Computed values

At the r2SCAN level, wurtzite BeO with Zn on 50% of the cation sites (stress-free, one quasi-random Be24Zn24O48 cell, uniform polarization reversal through the layered hexagonal structure) (remark: not checked against measurements) shows a switching barrier Eb of 235.7 meV per formula unit and a ΔE between final and initial polarization states, E_final − E_initial, with dopants kept on their original sites of 10.6 meV per formula unit. According to r2SCAN ΔSCF on r2SCAN+rVV10 geometries, a Cl atom (bonded to Hf, and to In of the surface) of intact adsorbed HfCl4 on clean In0.5Ga0.5As(110) surface (coverage 0.69 per nm²) (remark: its lab check passed, but had no case like this; the alloy is an ordered stand-in) has a BE(Cl 2p3/2) relative to E_vac of the surface prior to adsorption (single-line experimental calibration) of 204.26 eV. At the r2SCAN level, a freestanding (100) thin film (t = 1.76 nm) of Nb3Al (space group Pm-3n) (13 atomic layers, both faces Al/Nb-terminated, 300 K, current along the more conductive in-plane <100> axis) (remark: not checked against measurements; magnetic here, unlike the bulk, perhaps spuriously; functionals differ widely on its moments) shows a ballistic Landauer conductance per unit width at μ − EF = -0.2 eV of 9.76 G₀/nm, a ballistic Landauer conductance per unit width at μ − EF = -0.1 eV of 9.08 G₀/nm, a ballistic Landauer conductance per unit width at μ − EF = +0.1 eV of 9.60 G₀/nm and a ballistic Landauer conductance per unit width at μ − EF = +0.2 eV of 9.49 G₀/nm. According to LDA + Kubo-Greenwood on PBEsol geometries, a random distribution of Ru on the Al sublattice of Ru2Al3 (space group I4/mmm) (3.0 per 100 lattice sites, or 5% of the Al sites, begun with parallel moments, atoms at rest, averaged over directions, two spin channels in parallel) (remark: over 15% unsure, as the sampled cells differ; spin mixing could raise it; relaxed without spin) has a ρ_res of 117 uOhm cm and a residual resistivity per unit defect concentration of 39 μΩ cm per % of sites. According to harmonic transition-state theory on r2SCAN+rVV10//rev-vdW-DF2, the dissociation step *Al(CH3)3 → *Al(CH3)2 + *CH3 on I/Mo(110) with 5.3 I atoms per nm² already on the surface (1.12 nm² cell) (remark: the same calculation in rev-vdW-DF2 missed its lab check on clean surfaces' barriers; getting through the layer probably has a higher barrier; DFT didn't follow the whole path; may be too fast, as any rise to the separated fragments isn't counted) has a log₁₀ of the forward rate constant kf (s⁻¹) at 200 °C of 10.2, a log₁₀ of the forward rate constant kf (s⁻¹) at 300 °C of 10.0, a log₁₀ of the forward rate constant kf (s⁻¹) at 400 °C of 9.9 and a log10 of the reactive sticking probability at 300 °C, assuming no blocking by the layer of -2.4. According to r2SCAN, hafnium at the aluminum position complexed with an oxygen-site vacancy in alpha-Al2O3 (space group R-3c) (in its lowest form at each charge) (remark: not checked against measurements) has a (+/0) donor level above the valence band of 4.62 eV, a pressure coefficient of the (+1/0) transition level relative to the valence band maximum of 7 meV/GPa and a ∂(E_CBM − ε(+1/0))/∂P of 43 meV/GPa. According to PBEsol, the band of the antisymmetric Si-N stretch of NH bonded to two Si (2 modes per cell) at the reacting site after the step N-H* + HfI4 → N-HfI3* + HI on NH2/NH-terminated β-Si3N4(0001) (6.0 NH2 nm⁻², 6.0 NH nm⁻²) (1.5 nm² cell) (remark: not checked against measurements; the product may have lower forms; rough, from few k-points) has an in-plane IR intensity per cell (x + y) of 680 km/mol. At the RPBE at r2SCAN's lattice level, calcium at the hafnium position complexed with nitrogen at the oxygen position in monoclinic HfO2 (charge +3, at a 3-fold site of O, C1 symmetry) (remark: the structure may be metastable in r2SCAN) shows an average distance between the defect N and its 2 neighbouring O atoms in a supercell of 96 lattice sites sampled at a single k-point of 1.413 angstrom. According to DD-RSH-CAM, the chlorine interstitial in cubic La2O3 (remark: a lower state may be missing; the guest may have taken a host atom's site; this method missed its lab check on levels) has a ZPL (e⁻ capture at q = 0) of 3.89 eV, a reorganization energy for electron capture by the q = 0 defect of 1.57 eV, a mean phonon energy ħω for electron capture at q = 0 of 39 meV, a lower bound on the HR factor for electron capture at charge 0 of 40.8, a classical barrier for nonradiative electron capture in the 0 charge state of 0.85 eV and an emission peak energy for radiative electron capture in charge state 0 of 2.31 eV. At the LC-ωPBE-D3(BJ)/SMD//B3LYP-D4 level, the aqueous cleavage of the Si-H bond of Si(OSiH3)(SiH3)2-H (a cluster model of silicon's native oxide) by HF2⁻ (3 further explicit waters, etchant at 1 mol/L, associative path) (remark: this method missed its lab check) shows a free energy of activation ΔG_act (25 °C, max. rise from reactants or any prior minimum) of 71.9 kJ/mol and a per-bond log10 TST rate (rate in s⁻¹) for 1 M etchant at T = 25 °C of 0.2. At the r2SCAN level, a Ga atom (bonded to 4 O; 3.46 Å from the defect) at an O vacancy (charge +2; the missing O was bonded to 1 In and 2 Ga; nearest metals Ga at 2.6 Å, In at 2.7 Å, In at 2.9 Å, Ga at 2.9 Å and Ga at 3.5 Å) in a-InGaO (In:Ga = 2:1) (remark: such values missed their lab check; a learned potential made the glass; includes a lasting rearrangement of the glass; the sign means little, as η is near 1) shows a ⁷¹Ga C_Q of -16.4 MHz and an electric field gradient asymmetry parameter of 0.98. According to RPBE, a single Os adatom on Rh(111) (remark: the same calculation in r2SCAN+rVV10 missed its lab check on metal adatoms; functionals disagree on its spin) has an adsorption energy referenced to the isolated gas-phase atom (negative if bound) of -4.742 eV.